* CoCd₁₂As₂₃(100) surface (space group P1): r2SCAN+rVV10 (remark: may be polar) surface energy σ 0.6 J/m2
* Mg₁₁Zn₂₄BeO₃₆(010) surface (space group Fmm2): r2SCAN surface energy σ 1.2 J/m2
* Ca₃Zn₂Sn₃(131) surface (space group Cmcm): r2SCAN surface energy σ 0.7 J/m2
* Be₁₅InSn₁₆P₃₂(111) surface (space group P-4): r2SCAN surface energy σ 0.9 J/m2
* V₅SiC₂(100) surface (space group I4/mcm): r2SCAN surface energy σ 3.0 J/m2
* Nb₃Au₂(001) surface (space group I4/mmm): r2SCAN surface energy σ 1.6 J/m2
* CdTi₃N₂(10-11) surface (space group P6₃/mmc): LDA surface energy σ 2.1 J/m2
* ZrNi₄Sn(331) surface (space group F-43m), non-spin-polarized: PBEsol surface energy σ 2.0 J/m2
* NiAsO₃(-121) surface (space group P1): r2SCAN+U surface energy σ 0.8 J/m2
* AgNb₄S₈(0001) surface (space group R3m), alternative termination: r2SCAN+rVV10 surface energy σ 0.2 J/m2
* Mg₃Au₆In(001) surface (space group P2₁/m): PBEsol surface energy σ 0.8 J/m2
* Ta₅Ni(11-2) surface (space group C2/m), non-spin-polarized: r2SCAN surface energy σ 2.6 J/m2
* Zn₂GaO₂N(100) surface (space group Cmc2₁): r2SCAN+rVV10 surface energy σ 1.1 J/m2
* Hf₂₄MnSi₁₅(110) surface (space group Imm2): r2SCAN surface energy σ 2.2 J/m2
* InAlBi2 (space group I-42d), (110) surface: r2SCAN+rVV10 surface energy σ 0.5 J/m2
* HfMnAs (space group Pnma), (013) surface: r2SCAN surface energy σ 1.6 J/m2